Calculated properties

[r2SCAN+rVV10] Si(OEt)4 adsorbed on Ru(0001), with a full layer of H in fcc hollows, undissociated, 0.99 molecules/nm²: shortest nonbonded distance from O of the adsorbed species to Ru of the substrate surface = 3.31 Å